Task: estimate the HSE06 on r2SCAN geometries result for an O atom (bonded to 3 In and 1 Zn at 2.02 to 2.35 Å) in melt-quenched amorphous InGaZnO₄ (quench rate 3 K/ps) (defect-free, quenched sample 1) (remark: such values missed their lab check; a learned potential made the glass).
Answer: ¹⁷O quadrupolar coupling constant C_Q -1.85 MHz